First-principles data

* an isolated pair of neutral F and Ru atoms, lowest electronic state found, head-on collision, by centre-of-mass energy: scalar-relativistic PBE0 (remark: not checked against measurements) minimum approach distance at an energy of 1000 eV 0.4611 Å, minimum approach distance at an energy of 3000 eV 0.3014 Å
* Br + Ag system (two neutral atoms in free space), lowest electronic state found, head-on collision, by centre-of-mass energy: scalar-relativistic ωB97M-V (remark: not checked against measurements) minimum approach distance at an energy of 1 eV 1.843 Å, minimum approach distance at an energy of 3 eV 1.764 Å, minimum approach distance at an energy of 10 eV 1.600 Å, minimum approach distance at an energy of 30 eV 1.387 Å, minimum approach distance at an energy of 100 eV 1.128 Å, minimum approach distance at an energy of 300 eV 0.901 Å